DFT results

formula	space group	functional	result
YSc$_3$Rh$_4$Te$_4$	P$\bar{4}$3m, #215	GGA-PBEsol	energy of mixing from ScRhTe and YRhTe in the F-43m structure 8.18 meV/atom; shear modulus (Hill average) 52.61 GPa; Young's modulus (Hill average) 137.7 GPa; highest zone-centre vibration of the computed cell 242.7 cm⁻¹; Poisson's ratio (Hill average) 0.309; longitudinal speed of sound in a polycrystal 4.982 km/s
YScRh$_2$Te$_2$	P$\bar{4}$m2, #115	MACE-MPA-0+D3(BJ) (machine-learned potential)	energy of mixing from ScRhTe and YRhTe in the F-43m structure 7.916 meV/atom